RPBE at r2SCAN's lattice run on beta-Si3N4, H_i-Ti_Si complex, Cs-symmetric defect, net charge -2 finished: mean distance from H to 2 Si neighbours (for the defect's H, 84-site cell, one k-point) = 1.756 Å